Calculated properties

Compound & Space group & Theory & Remark & CBM effective mass [m_0] \\
\hline
tetragonal O$_4$SbTa & I4$_1$/a & DFT-HSE06 & - & 0.83 \\
monoclinic PtS$_2$SeSn & C2/m & r²SCAN+rVV10 & doubtful & 0.36 \\
tetragonal NbO$_5$V & P4/nmm & DFT-r2SCAN & doubtful & 1.55 \\
Na3F2Cl & P-3m1 & DFT-PBEsol & - & 0.52 \\